Computed values

We ran HSE06 on r2SCAN geometries on an O atom (bonded to 2 In and 2 Zn; to 1 In, 1 Ga and 2 Zn without the defect; 3.17 Å from the defect) at an O vacancy holding one H (charge -1; as H on metal; the missing O was bonded to 2 In and 1 Zn; nearest metals In at 1.6 Å, In at 1.8 Å, Zn at 2.2 Å, Zn at 2.6 Å and In at 3.4 Å) in amorphous InGaZnO4 of low density (5.24 g/cm³) (remark: such values missed their lab check; a learned potential made the glass; metals trap two of the electrons, and in HSE06 such forms are almost never as stable as charge +1) and found that its quadrupole coupling C_Q of ¹⁷O is 2.46 MHz.